According to HISS, a sheet of As2Se3 [P-3m1] (2 layers) has a calculated min. direct gap of 1.369 eV and a hole eff. mass (directional harmonic avg.) of 0.319 mₑ. Measurements on bulk As2Se3 (phase not stated) find a smallest direct gap of 2.0 eV (single crystal, 300 K, optical absorption).
According to HSE06 hybrid DFT, Rb2PdF6 [Fm-3m] has a calculated min. direct gap of 4.782 eV.